TM gives the neutral silicon self-interstitial (Si_i) in monoclinic CSi5 [P2/m, #10] (silicon-rich, 24 atoms/cell) (remark: doubtful: it includes the strain energy of another functional's geometry) a defect formation energy of 1.0 eV.
MS2 predicts that a neutral tin-site vacancy (V_Sn) (site 2 of 2) in orthorhombic Ge2SiSn [C222, #21] (supercell size: 24 atoms, reference: pure elements) (remark: doubtful: it includes the strain energy of another functional's geometry) has a defect formation energy of 2.9 eV.
SevenNet-l3i5 (machine-learned potential) predicts that a neutral Rb vacancy in Rb2CuF5 [P4/mmm] (32-atom cell, from the pure elements) has a defect formation energy of 5.5 eV.
DFT-HSE06 gives a neutral scandium-site vacancy (V_Sc) (next to 3 In, 10 Sc and 2 Te) in hexagonal In3Sc10Te3 [P-62m, #189] (supercell size: 32 atoms, reference: pure elements) (remark: doubtful: it includes the strain energy of another functional's geometry) a defect formation energy of 2.5 eV.
rev-vdW-DF2 gives a neutral germanium-site vacancy (V_Ge) (site 4 of 8) in monoclinic Ge8S3Se4Te [Pm, #6] (supercell size: 32 atoms, reference: pure elements) (remark: doubtful: it includes the strain energy of another functional's geometry) a defect formation energy of 1.2 eV.
PET-OMat-S (machine-learned potential) gives a neutral niobium-site vacancy (V_Nb) (site 4 of 5) in orthorhombic Al3InNb12 [Pmmm, #47] (supercell size: 32 atoms, reference: pure elements) a defect formation energy of 2.0 eV.
PET-OMAD-S (machine-learned potential) predicts that a neutral tantalum-site vacancy (V_Ta) in tetragonal Nb5Ta2 [I4/mmm, #139] (niobium-rich, 35 atoms/cell) has a defect formation energy of 2.8 eV.
DFT-HSE06 gives neutral antisite phosphorus on the indium sublattice (P_In) in orthorhombic AlGa2InP4 [Pmm2, #25] (supercell size: 32 atoms, reference: pure elements) (remark: doubtful: it includes the strain energy of another functional's geometry) a defect formation energy of 2.7 eV.
r2SCAN+SOC gives a neutral zinc-site vacancy (V_Zn) (site 3 of 3) in monoclinic Pt6Zn5Zr [C2/m, #12] (supercell size: 36 atoms, reference: pure elements) (remark: doubtful: it includes the strain energy of another functional's geometry) a defect formation energy of 1.5 eV.
DFT-PBEsol gives neutral interstitial hydrogen (H_i) in tetragonal Ga9Mg2Zn [P4/mmm, #123] (supercell size: 24 atoms, reference: pure elements) a defect formation energy of 0.6 eV.
DFT-PBEsol gives neutral interstitial boron (B_i) in tetragonal AuInMg2 [P4/mmm, #123] (supercell size: 32 atoms, reference: pure elements) a defect formation energy of 2.2 eV.
DFT-PBEsol predicts that a neutral silicon-site vacancy (V_Si) in tetragonal BaGa3Si [I4mm, #107] (supercell size: 45 atoms, reference: pure elements) has a defect formation energy of 1.2 eV.
SCAN predicts that neutral antisite tellurium on the sulfur sublattice (Te_S) (site 1 of 3) in monoclinic Pb4S3Te [Pm, #6] (supercell size: 32 atoms, reference: pure elements) (remark: doubtful: it includes the strain energy of another functional's geometry) has a defect formation energy of 0.5 eV.
PET-OMat-S (machine-learned potential) predicts that a neutral palladium-site vacancy (V_Pd) (site 2 of 5) in tetragonal AuBiPd14 [P4/mmm, #123] (supercell size: 32 atoms, reference: pure elements) has a defect formation energy of 1.3 eV.
PET-OMat-S (machine-learned potential) gives neutral antisite zinc on the hafnium sublattice (Zn_Hf) in tetragonal Hf2VZn [P4/mmm, #123] (supercell size: 32 atoms, reference: pure elements) a defect formation energy of 0.5 eV.
DFT-HSE06 predicts that neutral antisite titanium on the zirconium sublattice (Ti_Zr) (8-fold site) in tetragonal O8TiZr3 [I-42m, #121] (supercell size: 24 atoms, reference: pure elements) (remark: doubtful: it includes the strain energy of another functional's geometry) has a defect formation energy of 2.6 eV.